At the HSE03 level, tetragonal MnPt<sub>7</sub> (I4/mmm) shows a DOS near E<sub>F</sub> (about ±0.4 eV) of 0.870 states/eV per atom and a highest spin moment of any atom of 4.449 Bohr magnetons.